Calculated properties

the aqueous equilibrium [Ru(H2O)6]³⁺ + CO3²⁻ ⇌ [Ru(HCO3)(OH)(H2O)4]⁺ + H2O, ligand, in any protonation state: carbonate by ωB97M-V/C-PCM//B3LYP-D4 with no outer waters (remark: the same calculation in ωB97M-V/SMD missed its lab check) => log K for binding at 25 °C 56.5
reaction of [Ga(H2O)6]³⁺ with NH2OH in water to yield [Ga(NH2OH)(H2O)5]³⁺ and H2O, ligand, in any protonation state: hydroxylamine by PBE0-D3(BJ)/SMD//B3LYP-D4 with 12 explicit outer waters (remark: the same calculation in ωB97M-V/SMD missed its lab check; the method's mean absolute error on like measurements is 2.2 log units) => log K for binding at 25 °C 3.7
reaction of [In(H2O)6]³⁺ with C7H6N2 in water to yield [In(C7H6N2)(H2O)5]³⁺ and H2O, ligand, in any protonation state: benzimidazole by ωB97M-V/C-PCM//B3LYP-D4 with no outer waters (remark: the same calculation in ωB97M-V/SMD missed its lab check) => log K for binding at 25 °C 6.9
reaction of [Ga(C3H4N2)(H2O)5]³⁺ with C3H4N2 in water to yield [Ga(C3H4N2)2(H2O)4]³⁺ and H2O, ligand, in any protonation state: imidazole by ωB97M-V/SMD//B3LYP-D4 with no outer waters (remark: this method missed its lab check; the method's mean absolute error on like measurements is 8.1 log units) => log K for binding at 25 °C 5.4, standard reaction Gibbs energy at 25 °C -30.8 kJ mol⁻¹
the aqueous equilibrium [Cu(C3H2O4)(H2O)2]⁻ + C3H2O4²⁻ ⇌ [Cu(C3H2O4)2(H2O)]³⁻ + H2O, ligand, in any protonation state: malonate by PBE0-D3(BJ)/SMD//B3LYP-D4 with no outer waters (remark: the same calculation in ωB97M-V/SMD missed its lab check; the method's mean absolute error on like measurements is 8.8 log units) => log K for binding at 25 °C 3.9
reaction of [Fe(NH2OH)2(H2O)4]³⁺ with NH2OH in water to yield [Fe(NH2OH)3(H2O)3]³⁺ and H2O, ligand, in any protonation state: hydroxylamine by ωB97M-V/C-PCM//B3LYP-D4 with no outer waters (remark: the same calculation in ωB97M-V/SMD missed its lab check) => log K for binding at 25 °C 7.0
reaction [In(H2O)6]³⁺ + HS⁻ ⇌ [In(HS)(H2O)5]²⁺ + H2O in aqueous solution, ligand, in any protonation state: sulfide by PBE0-D3(BJ)/SMD//B3LYP-D4 with 12 explicit outer waters (remark: the same calculation in ωB97M-V/SMD missed its lab check; the method's mean absolute error on like measurements is 2.2 log units) => log K for binding at 25 °C 9.5
reaction of [In(H2O)6]³⁺ with C2H3N3 in water to yield [In(C2H3N3)(H2O)5]³⁺ and H2O, ligand, in any protonation state: 1,2,4-triazole by ωB97M-V/SMD//B3LYP-D4 with 12 explicit outer waters (remark: this method missed its lab check; the method's mean absolute error on like measurements is 1.8 log units; a structure keeps a stray imaginary mode) => log K for binding at 25 °C 2.1, standard reaction Gibbs energy at 25 °C -11.8 kJ mol⁻¹
displacement of 2 H2O from [Sn(H2O)5]²⁺(aq) by C2H3N3(aq) to form [Sn(C2H3N3)(H2O)3]²⁺(aq), ligand, in any protonation state: 1,2,4-triazole by r2SCAN-D4/SMD//B3LYP-D4 with no outer waters (remark: the same calculation in ωB97M-V/SMD missed its lab check; the method's mean absolute error on like measurements is 8.8 log units) => log K for binding at 25 °C 0.5
complexation equilibrium [Pb(H2O)6]²⁺ + C5H7O2⁻ ⇌ [Pb(C5H7O2)(H2O)3]⁺ + 3 H2O in water, ligand, in any protonation state: acetylacetonate by r2SCAN-D4/SMD//B3LYP-D4 with 12 explicit outer waters (remark: the same calculation in ωB97M-V/SMD missed its lab check; the method's mean absolute error on like measurements is 1.9 log units) => log K for binding at 25 °C 7.6
displacement of one H2O from aqueous [Ru(H2O)6]³⁺ by C4H4O4²⁻ to form [Ru(C4H5O4)(OH)(H2O)4]⁺, ligand, in any protonation state: succinate by PBE0-D3(BJ)/SMD//B3LYP-D4 with 12 explicit outer waters (remark: the same calculation in ωB97M-V/SMD missed its lab check; the method's mean absolute error on like measurements is 2.2 log units) => log K for binding at 25 °C 8.0
reaction [Co(H2O)6]²⁺ + C4H4NO2⁻ ⇌ [Co(C4H4NO2)(H2O)5]⁺ + H2O in aqueous solution, ligand, in any protonation state: succinimidate by PBE0-D3(BJ)/SMD//B3LYP-D4 with no outer waters (remark: the same calculation in ωB97M-V/SMD missed its lab check; the method's mean absolute error on like measurements is 8.8 log units) => log K for binding at 25 °C 10.9